1. (001)-oriented Bi2OS2 surface [P4/nmm]: r2SCAN+rVV10 surface energy 0.30 J/m2
2. (20-1)-oriented Zr2TiC2 surface [C2/m]: r2SCAN meta-GGA work function 3.37 eV
3. (0001)-oriented BaCu4Ge2 surface [R-3m]: the study of adsorption in HSE06+D4 (starting from r2SCAN's structures) adsorption energy of H by HSE06+D4 -0.38 eV, adsorption energy of CO by HSE06+D4 -0.74 eV, adsorption energy of H less that of CO by HSE06+D4 0.36 eV
4. Y10C3Sb4 [I4/mmm]: r2SCAN meta-GGA elongation of the equilibrium shape 1, flatness of the equilibrium shape 1.45, share of the equilibrium shape on its main form of face 41 %, mean surface energy of the equilibrium shape 0.747 J/m², formation energy of a 5 nm particle -0.699 eV per atom, sphericity of the equilibrium shape 0.84
5. Hf3Al3N [Fd-3m], (111) surface: r2SCAN meta-GGA surface energy 1.82 J/m2
6. TlNbOI4 [C2]: HSE06 hybrid DFT calculated least direct gap 1.20 eV
7. LiSr2NH2 [Pnma]: r2SCAN meta-GGA electronic permittivity by r2SCAN 4.79
8. CrMo7F48 [Immm]: HSE06+D3 calculated band gap 3.87 eV
9. β-magnesium molybdate [C2/m], v_{O}: r2SCAN, against HSE06's band edges O vacancy's donor level below the conduction-band bottom 1.81 eV, defect's deepest level, from the nearer band edge 2.50 eV
10. Ba15MnP48 [P1]: r2SCAN+rVV10 (remark: the magnetic order is undecided) largest atomic moment 4.30 μB, magnetisation 0.04 T, lead of parallel spins over the best other order 0.0 meV per magnetic atom
11. FeCo6Ga5 [Cmmm]: r2SCAN meta-GGA spin polarisation of the current, negative for the minority spin 0.00 %, lowest plasma frequency of any direction 1.27 eV, highest plasma frequency of any direction 4.76 eV, resistivity times mean free path 16.4 10⁻¹⁶ Ω m², resistivity times mean free path, along the best axis 10.0 10⁻¹⁶ Ω m², resistivity times mean free path, along the worst axis 105.0 10⁻¹⁶ Ω m²
12. PrNi5Sn [P63/mmc], (10-10) surface: r2SCAN meta-GGA adsorption energy of H2O by r2SCAN -0.73 eV, adsorption energy of NH3 by r2SCAN -0.96 eV, adsorption energy of H2O less that of NH3 by r2SCAN 0.225 eV
13. alpha-Hf2O(PO4)2 [C2/m]: r2SCAN meta-GGA density 5.51 g/cm³, energy above competing phases -23 meV/atom, cohesive energy 6.59 eV/atom
14. ZrSiO4 (zirconium(IV) silicate) [I41/amd]: r2SCAN+rVV10 energy of formation -3.48 eV/atom; vs experiment: formation enthalpy = -3.5125 eV/atom (zircon, 298 K)
15. In2HfS3 [P21/m]: r2SCAN+rVV10 (remark: no self-trapped carrier was found) hole self-trapping energy 0.00 eV
16. Sc8OsAu2 [C2/m], temperature: 300, doping: 20: r2SCAN with spin-orbit coupling conductivity mass with 10²⁰ electrons per cm³ at 300 K 0.59 mₑ, conductivity mass with 10²⁰ holes per cm³ at 300 K 0.44 mₑ
17. Ag7CuGa8Se8S8 [P1]: r2SCANh energy of formation -0.63 eV/atom
18. TcGaSi [I4/mmm]: r2SCAN meta-GGA energy of the cheapest swap of two unlike atoms 1.06 eV
19. HgNi2O4 [I41/amd]: r2SCAN+U+rVV10 energy of formation -0.78 eV/atom
20. YThMn4Ge4 [P4/mmm]: r2SCAN meta-GGA net moment 0.00 μB/atom
21. (211)-oriented L12 DyAl3 surface: r2SCAN meta-GGA work function 3.81 eV
22. Hg8Zn3NiTe12 [P1]: r2SCAN+rVV10 largest atomic moment 1.18 μB, magnetisation 0.00 T, lead of parallel spins over the best other order -30 meV per magnetic atom
23. Cu2CdGeTe2S2 [Pmn21]: HSE06 with spin-orbit coupling calculated band gap 1.45 eV
24. Rb2Pt(CN)4 (rubidium platinocyanide) [P21/c], (10-4)-oriented surface: r2SCAN+rVV10 ionization energy 6.87 eV